DFT results

Within r2SCAN + spin-orbit coupling, conduction electrons in AlVO4 [P63mc] is found to have a maximum power factor divided by relaxation time at 300 K of 14 ×10¹⁰ W/(m K² s), a maximum power factor divided by relaxation time at 600 K of 19 ×10¹⁰ W/(m K² s) and a maximum power factor divided by relaxation time at 900 K of 19 ×10¹⁰ W/(m K² s).